Simulation summary

r2SCAN, at 0 K, by one route predicts that wurtzite BeO (P63mc) has a spontaneous electric polarisation (P_s) of 124.0 μC cm⁻².

r2SCAN+rVV10, at 0 K, by one route gives rhombohedral AcBiFe2O6 (R3) a spontaneous electric polarisation (P_s) of 60.3 μC cm⁻².

r2SCAN, at 0 K, by one route gives wurtzite LiF (P63mc) a spontaneous electric polarisation (P_s) of 43.2 μC cm⁻².